First-principles data

formula	space group	system	method	remark	result
TiPdSi2	P4/mmm	-	PET-MAD-S 1.6 (machine-learned potential)	-	E<sub>f</sub> -0.52 eV per atom
MgCN2	R-3m	(11-20) surface, 8.2 Å film	DFT-r2SCAN	-	theoretical direct gap E<sub>g</sub>,dir 3.960 eV
ZrBr<sub>2</sub>Cl	Amm2	neutral bromine vacancy defect (VBr) (site 2 of 3), cell size N<sub>atoms</sub> = 32	rev-vdW-DF2	-	average DOS within approximately ±0.4 eV of the Fermi level 0.682 states/eV per atom
InB<sub>4</sub>P<sub>5</sub>	Imm2	substitutional aluminum impurity at the indium site (AlIn), 1 in every 5 substituted	DFT-HSE06	-	ΔE<sub>sub</sub> -1.67 eV
perovskite-type ScRh<sub>3</sub>B	-	-	HISS	-	average DOS within approximately ±0.4 eV of the Fermi level 0.373 states/eV per atom
ScNi<sub>4</sub>Cu	F-43m	neutral copper on the scandium site (CuSc), cell size N<sub>atoms</sub> = 24	optB88-vdW	-	average DOS within approximately ±0.4 eV of the Fermi level 0.959 states/eV per atom
h-YInO<sub>3</sub>	-	substitutional gadolinium impurity at the yttrium site (GdY) (site 2 of 2), 1 in every 6 substituted	TASK	-	net magnetic moment of the simulation cell (spin only) 7 Bohr magnetons; maximum site-projected spin moment 6.745 Bohr magnetons
TiAuZn<sub>2</sub>(110)	F-43m	11.0-Å-thick slab	rev-vdW-DF2	doubtful: it includes the strain energy of another functional's geometry	surface formation energy 1.40 J m⁻²
ScRhPtIn(100)	I-4m2	6.4-Å-thick slab	DFT-r2SCAN	-	surface formation energy 1.57 J m⁻²
RuRh<sub>2</sub>Pt<sub>6</sub>	C2/m	-	DFT-PBEsol	-	E<sub>f</sub> 0.00 eV per atom
MnNi<sub>2</sub>Al<sub>3</sub>(110)	P4/mmm	4.0-Å-thick slab	DFT-r2SCAN	doubtful: it includes the strain energy of another functional's geometry	surface formation energy 1.74 J m⁻²
Hf<sub>3</sub>O(11-20)	P6<sub>3</sub>22	5.5-Å-thick slab	DFT-HSE06	-	electron work function 3.10 eV
AuPO4	C2/c	-	DFT-PBEsol	doubtful	hole conductivity effective mass (directional harmonic mean) 2.187 m₀
MgHgO2	C2/c	(001) surface, 10.7 Å film	DFT-r2SCAN	-	E<sub>vac</sub> − E<sub>VBM</sub> 6.02 eV
W<sub>2</sub>Pt<sub>3</sub>Pd(110)	Pmm2	9.0-Å-thick slab	vdW-DF2	-	average DOS within approximately ±0.2 eV of the Fermi level 0.582 states/eV per atom
MoSiC<sub>2</sub>	P1	neutral silicon vacancy defect (VSi) (site 1 of 3), cell size N<sub>atoms</sub> = 24	DFT-PBEsol	doubtful: it relaxed to a cell whose proportions differ from the given one's by over 8%	average DOS within approximately ±0.4 eV of the Fermi level 0.443 states/eV per atom